Simulation summary

formula & space group & case & functional & remark & result \\
\hline
lithium gold nitride Li₄AuN & R3̄m & - & r2SCAN+rVV10 & - & volume 13 Å³ per atom \\
rhombohedral BaIn$_2$W$_2$O$_8$ & R-3m & - & r2SCAN & or more & heaviest principal electron mass 50 m_e \\
orthorhombic In$_2$TiO$_5$ & Imm2 & - & PBE & without LO-TO splitting & maximum zone-center phonon frequency (no LO-TO splitting) 756 cm^-1 \\
triclinic K$_2$NbO$_3$(OH) & P1 & - & r2SCAN & - & density 3.53 g/cm³; formation energy ΔE$_{cp}$ relative to the most competing phases 9 meV per atom; cohesive energy (E$_{coh}$) 4.99 eV atom⁻¹ \\
orthorhombic AgCu$_2$PSe$_4$ & Pmn2$_1$ & - & r2SCAN & - & density 5.54 g/cm³; formation energy ΔE$_{cp}$ relative to the most competing phases -2 meV per atom; cohesive energy (E$_{coh}$) 3.21 eV atom⁻¹ \\
cubic NaPd$_2$ & Fd-3m & compare: elements & BEEF-vdW & - & formation energy calculated with the BEEF-vdW functional -0.194 eV atom⁻¹; BEEF-vdW ensemble standard deviation of the formation energy 0.131 eV atom⁻¹ \\
monoclinic Na$_2$ZnO$_2$ & P2$_1$/c & - & r2SCAN & - & lattice thermal conductivity anisotropy κ$_{max}$/κ$_{min}$ at 300 K (r2SCAN) 1.3; κ$_{lat}$ along the lowest-conductivity axis (T = 300 K, r²SCAN) 2.61 W/m·K; r2SCAN average phonon linewidth-to-frequency ratio at 300 K 4.0 %; largest eigenvalue of κ$_{lat}$ (r2SCAN, phonon BTE, T = 300 K) 3.29 W/m·K; phonon mean-free-path at a normalised accumulated thermal conductivity of 0.5 at 300 K (Peierls–Boltzmann equation, r²SCAN) 17.3 nm; mean κ$_{lat}$ at 300 K with no phonon–isotope scattering (r2SCAN phonon BTE) 2.91 W/m·K \\
rhombohedral LiMgPt$_2$Sb$_2$ & R3m & - & r2SCAN, from the optical spectrum & - & ħω_p (Drude) 6.63 eV \\